First-principles data

HSE06 ΔSCF on r2SCAN geometries run on amorphous InGaZnO4 of low density (4.75 g/cm³), O atom (of those within 4 Å) whose 1s level changes most at an O vacancy (charge 0) (remark: not checked against measurements; a learned potential made the glass; some sites aren't minima in HSE06; some sites include a lasting rearrangement of the glass) finished: avg. ΔBE(O 1s) (6 sites bonded to 1 In + 1 Ga + 1 Zn, vs. mean O BE of the defect-free film) = -0.34 eV
B2GP-PLYP-D3(BJ)//ωB97X-D3(BJ) run on the gas-phase dissociative electron attachment e⁻ + GeHF2Cl → GeHFCl + F⁻ (remark: not checked against measurements) finished: Eth (thermochemical, 0 K) = 2.03 eV
r2SCAN+rVV10 run on metal-ferroelectric-metal stack of (001)-oriented P4mm PbZr0.5Ti0.5O3 and Ag(001) electrodes at zero bias, 17 cation planes thick, ending in (Zr,Ti)O2, ordered alloy, fcc Ag strained to fit the film, abrupt single-domain model (remark: not checked against measurements) finished: out-of-plane strain at the film center relative to bulk with the same in-plane lattice parameters = -1.0 %, mean out-of-plane polar cation–anion off-centring in the bulk material = 0.42 Å
ωB97M-V//ωB97X-D3(BJ) run on electron-induced loss of a singly charged fluorine cation from gas-phase C2H5F leaving neutral C2H5 and 2 free electrons, parent molecule: fluoroethane finished: Eth (thermochemical, 0 K) = 22.26 eV